ordered RbNa2As0.5P0.5 [Pmm2]; r²SCAN; formation energy: -0.45 eV per atom
AgAu2Sn [Cmc2_1]; r²SCAN; formation energy: 0.01 eV per atom
Cd3Hg3SeTe5 [Cm]; MACE-MPA-0 (machine-learned potential); formation energy: -0.35 eV per atom
LaFe2C2 [Fddd]; PET-OMat-S (machine-learned potential); formation energy: -0.24 eV per atom
Ba2MgAl2As4 [C2/m]; MACE-MPA-0 (machine-learned potential); formation energy: -0.80 eV per atom
KAg3ZrS4 [P-43m]; MS-PBEl; formation energy: -0.79 eV per atom
Rb5AgAs2 [R-3m]; PET-OMat-S (machine-learned potential); formation energy: -0.31 eV per atom
ordered LaP0.8As0.2 [Immm]; r²SCAN+SOC (remark: doubtful: it includes the strain energy of another functional's geometry); formation energy: -1.83 eV per atom
GaAl2N2P [P3m1]; GGA-PBEsol; formation energy: -0.61 eV per atom
YPt2GaGe [P4/nmm]; r²SCAN+SOC (remark: doubtful: it includes the strain energy of another functional's geometry); formation energy: -1.00 eV per atom
Y3Ga2Ge2 [C2/m]; r²SCAN; formation energy: -0.86 eV per atom
TaTcIrAl [F-43m]; r²SCAN; formation energy: -0.82 eV per atom
Zr5Se4 [I4/m]; r²SCAN; formation energy: -1.29 eV per atom
ordered Mg0.5Cd0.5Se [Cm]; HSE; formation energy: -1.08 eV per atom
GaAl2N3 [P31m]; r²SCAN; formation energy: -1.35 eV per atom
BaZn [P6_3/mmc]; GGA-PBEsol; formation energy: -0.17 eV per atom